Calculated properties

According to r2SCAN ΔSCF on r2SCAN+rVV10 geometries, a surface Hf atom (bonded to 4 O, and to N of the adsorbate; 0.8 Å below the adsorbate-free surface's top heavy atom) beside intact adsorbed HfCp(NMe2)3 on bare monoclinic HfO2(001) (coverage 0.95 per nm²) (remark: its lab check passed, but had no case like this; the surface is metastable, as it has a lower form; partly dissociated, with a bond stretched by over 18%; its calibration, in a metal, may not carry over; a bond of the surface opens; less sure, as electrons probably drifted into a level that the hole pulls down; less sure for a transition metal in a compound) has a Hf 4f7/2 binding energy (referenced to the vacuum level of the adsorbate-free surface, calibrated to one measured line) of 21.97 eV.